Calculated properties

With HSE06 hybrid DFT, we obtain for a Si atom occupying an Al lattice site in rhombohedral perovskite LAO a magnetic moment (q = +1) of 0 μ_B.